DFT-r2SCAN run on low-density amorphous structure of InGaZnO4 at 5.24 grams per cubic centimetre, Ga atom (bonded to 4 O; 2.99 Å from the defect) at interstitial H (charge -1; as a hydroxyl; nearest metals Zn at 2.5 Å, In at 2.7 Å, Zn at 2.7 Å, Ga at 3.0 Å and Zn at 3.2 Å) (remark: not checked against measurements; a learned potential made the glass; metals trap two of the electrons, and in HSE06 such forms are almost never as stable as charge +1; includes a lasting rearrangement of the glass; without the cell's charged background, about 0.2 eV higher per unit of positive charge; with the core hole its sign may differ) finished: initial-state Ga 1s binding energy relative to the average for gallium in the defect-free film = 0.19 eV, defect-induced initial-state shift in the Ga 1s binding energy of the same atom = -0.01 eV